Simulation summary

amorphous GaF3, reaction Ga(acac)2* + F* → Ga vacancy + GaF(acac)2(g) at a top Ga atom (originally bonded to 5 F), 1.39 nm² cell by RPBE//r²SCAN+rVV10 (remark: not checked against measurements; a state may be metastable; one site of one small amorphous model) -> E_des of the etch product 0.38 eV
amorphous indium gallium zinc oxide with an atomic ratio of In:Ga:Zn = 2:2:1, O atom (bonded to 2 In and 1 Ga at 1.87 to 2.15 Å), defect-free quenched configuration #8 by DFT (r2SCAN) (remark: such values missed their lab check; a learned potential made the glass) -> ¹⁷O quadrupole coupling C_Q (eQV_zz/h) 4.91 MHz, electric field gradient asymmetry parameter 0.50